Simulation summary

PBE0-D3(BJ)//ωB97X-D3(BJ) predicts that gaseous GaH(OMe)2 (name: hydridodimethoxogallium) (remark: not checked against measurements) has an ionisation energy (vertical) of 9.57 eV, an adiabatic ionization potential with rearrangement of the cation of 8.72 eV, an EA_adiab of 0.43 eV and a negative-ion vertical detachment energy of 1.54 eV.
PBE0-D3(BJ)//ωB97X-D3(BJ) gives gaseous Zn(CH2SiMe3)Cl (name: chloro(trimethylsilylmethyl)zinc) an ionisation energy (vertical) of 9.63 eV.
ωB97M-V//ωB97X-D3(BJ) predicts that gaseous SiF2(OH)2 (name: difluorodihydroxysilane) (remark: not checked against measurements) has an ionisation energy (vertical) of 13.04 eV and an AIE of 11.96 eV.
r2SCAN-D4//ωB97X-D3(BJ) predicts that gaseous AlCl(OtBu) (name: (tert-butoxo)chloroaluminium) (remark: not checked against measurements) has an ionisation energy (vertical) of 8.40 eV, an adiabatic ionization potential with rearrangement of the cation of 7.00 eV, an electron affinity at the fixed neutral geometry of 1.21 eV, an EA_adiab of 1.72 eV and a negative-ion vertical detachment energy of 2.25 eV.
B2GP-PLYP-D3(BJ)//ωB97X-D3(BJ) gives gaseous Ga(vinyl)3 (name: trivinylgallium) (remark: not checked against measurements) an ionisation energy (vertical) of 9.67 eV, an AIE of 8.71 eV, an EA_adiab of 0.20 eV and a negative-ion vertical detachment energy of 0.69 eV.
CCSD(T)//ωB97X-D3(BJ) predicts that gaseous SiI4 (name: silicon tetraiodide) has an ionisation energy (vertical) of 9.38 eV.
CCSD(T)//ωB97X-D3(BJ) gives gaseous Zr(SH)4 (name: tetrakis(sulfanyl)zirconium) (remark: not checked against measurements) an ionisation energy (vertical) of 9.89 eV, an AIE of 9.17 eV, an electron affinity at the fixed neutral geometry of 1.01 eV, an EA_adiab of 1.60 eV and a negative-ion vertical detachment energy of 1.88 eV.
PBE0-D3(BJ)//ωB97X-D3(BJ) gives gaseous BMe2(iPr) (name: isopropyldimethylborane) an ionisation energy (vertical) of 9.68 eV and an AIE of 8.71 eV.
PBE0-D3(BJ)//ωB97X-D3(BJ) gives gaseous RuOBr3 (name: tribromooxoruthenium) (remark: not checked against measurements) an ionisation energy (vertical) of 9.34 eV, an AIE of 9.17 eV, an electron affinity at the fixed neutral geometry of 3.36 eV, an EA_adiab of 3.71 eV and a negative-ion vertical detachment energy of 3.86 eV.
PBE0-D3(BJ)//ωB97X-D3(BJ) gives gaseous ZnCpCl (name: chloro(cyclopentadienyl)zinc) (remark: not checked against measurements) an ionisation energy (vertical) of 9.00 eV, an adiabatic ionization potential with rearrangement of the cation of 8.43 eV, an AEA (anion rearranges) of 0.69 eV and an anion vertical detachment energy (after anion rearrangement) of 2.33 eV.
CCSD(T)//ωB97X-D3(BJ) gives gaseous GaO2 (name: gallium dioxide) (remark: not checked against measurements) an ionisation energy (vertical) of 10.78 eV, an electron affinity at the fixed neutral geometry of 3.96 eV and a negative-ion vertical detachment energy of 4.08 eV.
r2SCAN-D4//ωB97X-D3(BJ) gives gaseous AlMe3(CO) (name: carbonyltrimethylaluminium) (remark: not checked against measurements) an ionisation energy (vertical) of 9.06 eV, an AIE of 8.35 eV, an EA_adiab of 0.76 eV and a negative-ion vertical detachment energy of 1.56 eV.